First-principles data

NdScSb (space group I4/mmm)
functional: r2SCAN
ratio of the second-greatest to the greatest of the three principal plasma energies: 1
share of sunlight that a flat surface absorbs: 56 %
transmittance of daylight through a film 10 nm thick: 40 %
plasmonic quality −ε1/ε2 at 633 nm: 0.00
reflectance at 633 nm: 37 %
contrast of the reflectance between polarisations at 633 nm: 1 points

Zr₂Te₃ (space group R-3, No. 148)
functional: r2SCAN
ratio of the second-greatest to the greatest of the three principal plasma energies: 1
share of sunlight that a flat surface absorbs: 59 %
transmittance of daylight through a film 10 nm thick: 45 %
plasmonic quality −ε1/ε2 at 633 nm: 0.00
reflectance at 633 nm: 38 %
contrast of the reflectance between polarisations at 633 nm: 11 points

PdCu₅Al₂ (space group P-4m2, No. 115)
functional: r2SCAN
ratio of the second-greatest to the greatest of the three principal plasma energies: 0.96
share of sunlight that a flat surface absorbs: 21 %
transmittance of daylight through a film 200 nm thick: 0.00 %
plasmonic quality −ε1/ε2 at 555 nm: 1.41
reflectance at 555 nm: 67 %
contrast of the reflectance between polarisations at 555 nm: 9 points

ordered LaTe₀.₇₅S₀.₂₅ (space group R-3m, No. 166)
functional: r²SCAN+rVV10
ratio of the second-greatest to the greatest of the three principal plasma energies: 1
share of sunlight that a flat surface absorbs: 51 %
transmittance of daylight through a film 10 nm thick: 72 %
plasmonic quality −ε1/ε2 at 633 nm: 0.00
reflectance at 633 nm: 23 %
contrast of the reflectance between polarisations at 633 nm: 0 points

SrNi₂Al₉ (space group P6/mmm, No. 191)
functional: r2SCAN
ratio of the second-greatest to the greatest of the three principal plasma energies: 0.81
share of sunlight that a flat surface absorbs: 37 %
transmittance of daylight through a film 10 nm thick: 11 %
plasmonic quality −ε1/ε2 at 633 nm: 0.02
reflectance at 633 nm: 64 %
contrast of the reflectance between polarisations at 633 nm: 12 points

Zr₄Ga₂S (space group C2/m, No. 12)
functional: r2SCAN
ratio of the second-greatest to the greatest of the three principal plasma energies: 0.98
share of sunlight that a flat surface absorbs: 47 %
transmittance of daylight through a film 10 nm thick: 26 %
plasmonic quality −ε1/ε2 at 633 nm: 0.00
reflectance at 633 nm: 51 %
contrast of the reflectance between polarisations at 633 nm: 5 points

HfMoGe (space group Pnma, No. 62)
functional: r2SCAN
ratio of the second-greatest to the greatest of the three principal plasma energies: 0.99
share of sunlight that a flat surface absorbs: 46 %
transmittance of daylight through a film 10 nm thick: 20 %
plasmonic quality −ε1/ε2 at 633 nm: 0.00
reflectance at 633 nm: 50 %
contrast of the reflectance between polarisations at 633 nm: 3 points

Ba3Nb16O23 (space group Cmmm)
functional: r2SCAN
ratio of the second-greatest to the greatest of the three principal plasma energies: 0.53
share of sunlight that a flat surface absorbs: 60 %
transmittance of daylight through a film 10 nm thick: 40 %
plasmonic quality −ε1/ε2 at 633 nm: 0.00
reflectance at 633 nm: 42 %
contrast of the reflectance between polarisations at 633 nm: 12 points

Mn7C3 (space group Pnma)
functional: r2SCAN
ratio of the second-greatest to the greatest of the three principal plasma energies: 0.76
share of sunlight that a flat surface absorbs: 46 %
transmittance of daylight through a film 200 nm thick: 0.00 %
plasmonic quality −ε1/ε2 at 555 nm: 0.00
reflectance at 555 nm: 51 %
contrast of the reflectance between polarisations at 555 nm: 4 points

Fe5SiB2 (space group I4/mcm)
functional: r2SCAN
ratio of the second-greatest to the greatest of the three principal plasma energies: 0.92
share of sunlight that a flat surface absorbs: 42 %
transmittance of daylight through a film 10 nm thick: 26 %
plasmonic quality −ε1/ε2 at 633 nm: 0.07
reflectance at 633 nm: 54 %
contrast of the reflectance between polarisations at 633 nm: 1 points

Fe5Co4Ge (space group R-3m)
functional: r2SCAN
ratio of the second-greatest to the greatest of the three principal plasma energies: 1
share of sunlight that a flat surface absorbs: 39 %
transmittance of daylight through a film 10 nm thick: 20 %
plasmonic quality −ε1/ε2 at 633 nm: 0.06
reflectance at 633 nm: 58 %
contrast of the reflectance between polarisations at 633 nm: 5 points

HoFeCo (space group Imma, No. 74)
functional: r2SCAN
ratio of the second-greatest to the greatest of the three principal plasma energies: 0.88
share of sunlight that a flat surface absorbs: 41 %
transmittance of daylight through a film 10 nm thick: 20 %
plasmonic quality −ε1/ε2 at 633 nm: 0.11
reflectance at 633 nm: 60 %
contrast of the reflectance between polarisations at 633 nm: 1 points

ZrTa₂C (space group Cmmm, No. 65)
functional: r2SCAN
ratio of the second-greatest to the greatest of the three principal plasma energies: 0.64
share of sunlight that a flat surface absorbs: 44 %
transmittance of daylight through a film 200 nm thick: 0.00 %
plasmonic quality −ε1/ε2 at 555 nm: 0.00
reflectance at 555 nm: 54 %
contrast of the reflectance between polarisations at 555 nm: 6 points

La₉Co₂Pb₃ (space group P-3m1, No. 164)
functional: r2SCAN
ratio of the second-greatest to the greatest of the three principal plasma energies: 0.76
share of sunlight that a flat surface absorbs: 44 %
transmittance of daylight through a film 200 nm thick: 0.00 %
plasmonic quality −ε1/ε2 at 555 nm: 0.00
reflectance at 555 nm: 47 %
contrast of the reflectance between polarisations at 555 nm: 0 points

Th₂AlH₄ (space group I4/mcm, No. 140)
functional: r2SCAN
ratio of the second-greatest to the greatest of the three principal plasma energies: 0.73
share of sunlight that a flat surface absorbs: 43 %
transmittance of daylight through a film 200 nm thick: 0.00 %
plasmonic quality −ε1/ε2 at 555 nm: 0.42
reflectance at 555 nm: 59 %
contrast of the reflectance between polarisations at 555 nm: 18 points

ScCuGe (space group P-62m, No. 189)
functional: r2SCAN
ratio of the second-greatest to the greatest of the three principal plasma energies: 0.61
share of sunlight that a flat surface absorbs: 50 %
transmittance of daylight through a film 10 nm thick: 24 %
plasmonic quality −ε1/ε2 at 633 nm: 0.00
reflectance at 633 nm: 49 %
contrast of the reflectance between polarisations at 633 nm: 1 points

TiPd₂Al₃ (space group P4/mmm, No. 123)
functional: r2SCAN
ratio of the second-greatest to the greatest of the three principal plasma energies: 1
share of sunlight that a flat surface absorbs: 41 %
transmittance of daylight through a film 10 nm thick: 30 %
plasmonic quality −ε1/ε2 at 633 nm: 0.32
reflectance at 633 nm: 57 %
contrast of the reflectance between polarisations at 633 nm: 5 points

Ru₂CuAl₃ (space group Cmmm, No. 65)
functional: r2SCAN
ratio of the second-greatest to the greatest of the three principal plasma energies: 0.94
share of sunlight that a flat surface absorbs: 47 %
transmittance of daylight through a film 200 nm thick: 0.00 %
plasmonic quality −ε1/ε2 at 555 nm: 0.00
reflectance at 555 nm: 48 %
contrast of the reflectance between polarisations at 555 nm: 11 points

Ni₄InSb (space group Cmcm, No. 63)
functional: r²SCAN+rVV10
ratio of the second-greatest to the greatest of the three principal plasma energies: 0.94
share of sunlight that a flat surface absorbs: 38 %
transmittance of daylight through a film 200 nm thick: 0.00 %
plasmonic quality −ε1/ε2 at 555 nm: 0.36
reflectance at 555 nm: 57 %
contrast of the reflectance between polarisations at 555 nm: 7 points

TbScGe (space group I4/mmm, No. 139)
functional: r2SCAN
ratio of the second-greatest to the greatest of the three principal plasma energies: 1
share of sunlight that a flat surface absorbs: 54 %
transmittance of daylight through a film 10 nm thick: 27 %
plasmonic quality −ε1/ε2 at 633 nm: 0.00
reflectance at 633 nm: 50 %
contrast of the reflectance between polarisations at 633 nm: 13 points

TaMo₂ (space group I4/mmm, No. 139)
functional: r2SCAN
ratio of the second-greatest to the greatest of the three principal plasma energies: 1
share of sunlight that a flat surface absorbs: 36 %
transmittance of daylight through a film 10 nm thick: 18 %
plasmonic quality −ε1/ε2 at 633 nm: 0.01
reflectance at 633 nm: 57 %
contrast of the reflectance between polarisations at 633 nm: 2 points

Pu₂ZnGa₃ (space group P6/mmm, No. 191)
functional: r2SCAN
ratio of the second-greatest to the greatest of the three principal plasma energies: 0.46
share of sunlight that a flat surface absorbs: 47 %
transmittance of daylight through a film 10 nm thick: 24 %
plasmonic quality −ε1/ε2 at 633 nm: 0.00
reflectance at 633 nm: 50 %
contrast of the reflectance between polarisations at 633 nm: 2 points

La₃Pd₇Ge₄ (space group Immm, No. 71)
functional: r2SCAN
ratio of the second-greatest to the greatest of the three principal plasma energies: 0.69
share of sunlight that a flat surface absorbs: 42 %
transmittance of daylight through a film 10 nm thick: 33 %
plasmonic quality −ε1/ε2 at 633 nm: 0.21
reflectance at 633 nm: 52 %
contrast of the reflectance between polarisations at 633 nm: 5 points

alpha-molybdenum disilicide (space group I4/mmm, No. 139)
functional: r²SCAN+rVV10
ratio of the second-greatest to the greatest of the three principal plasma energies: 0.82
share of sunlight that a flat surface absorbs: 56 %
transmittance of daylight through a film 10 nm thick: 27 %
plasmonic quality −ε1/ε2 at 633 nm: 0.00
reflectance at 633 nm: 44 %
contrast of the reflectance between polarisations at 633 nm: 9 points

Ba₁₂Ga₃O₄ (space group Im-3, No. 204)
functional: r²SCAN+rVV10
ratio of the second-greatest to the greatest of the three principal plasma energies: 1
share of sunlight that a flat surface absorbs: 53 %
transmittance of daylight through a film 10 nm thick: 45 %
plasmonic quality −ε1/ε2 at 633 nm: 0.00
reflectance at 633 nm: 39 %
contrast of the reflectance between polarisations at 633 nm: 0 points

Sc₄PtGe₃ (space group Pmm2, No. 25)
functional: r2SCAN
ratio of the second-greatest to the greatest of the three principal plasma energies: 0.84
share of sunlight that a flat surface absorbs: 47 %
transmittance of daylight through a film 10 nm thick: 31 %
plasmonic quality −ε1/ε2 at 633 nm: 0.02
reflectance at 633 nm: 52 %
contrast of the reflectance between polarisations at 633 nm: 5 points

ordered ZrIn₀.₈Al₀.₂ (space group P4/m, No. 83)
functional: r2SCAN
ratio of the second-greatest to the greatest of the three principal plasma energies: 1
share of sunlight that a flat surface absorbs: 47 %
transmittance of daylight through a film 10 nm thick: 29 %
plasmonic quality −ε1/ε2 at 633 nm: 0.00
reflectance at 633 nm: 48 %
contrast of the reflectance between polarisations at 633 nm: 1 points

TmIr₃Ge₇ (space group R-3c, No. 167), wavelength: 920, thickness: 10
functional: r2SCAN
remark: only rough, in a semimetal
ratio of the second-greatest to the greatest of the three principal plasma energies: 1

TaB (tantalum monoboride) (space group Cmcm, No. 63)
functional: r2SCAN
ratio of the second-greatest to the greatest of the three principal plasma energies: 1
share of sunlight that a flat surface absorbs: 42 %
transmittance of daylight through a film 10 nm thick: 23.6 %
plasmonic quality −ε1/ε2 at 555 nm: 0.04
reflectance at 555 nm: 54 %
contrast of the reflectance between polarisations at 555 nm: 2 points

Mn4FeGe3 (space group P-31m)
functional: r2SCAN
ratio of the second-greatest to the greatest of the three principal plasma energies: 0.94
share of sunlight that a flat surface absorbs: 45 %
transmittance of daylight through a film 10 nm thick: 25 %
plasmonic quality −ε1/ε2 at 633 nm: 0.07
reflectance at 633 nm: 56 %
contrast of the reflectance between polarisations at 633 nm: 5 points

HfNiP (space group Pnma, No. 62)
functional: r2SCAN
ratio of the second-greatest to the greatest of the three principal plasma energies: 0.84
share of sunlight that a flat surface absorbs: 50 %
transmittance of daylight through a film 200 nm thick: 0.00 %
plasmonic quality −ε1/ε2 at 555 nm: 0.00
reflectance at 555 nm: 48 %
contrast of the reflectance between polarisations at 555 nm: 12 points

ZnSiBi₂ (space group P-4m2, No. 115)
functional: r²SCAN+rVV10
ratio of the second-greatest to the greatest of the three principal plasma energies: 1
share of sunlight that a flat surface absorbs: 58 %
transmittance of daylight through a film 10 nm thick: 32 %
plasmonic quality −ε1/ε2 at 633 nm: 0.00
reflectance at 633 nm: 37 %
contrast of the reflectance between polarisations at 633 nm: 2 points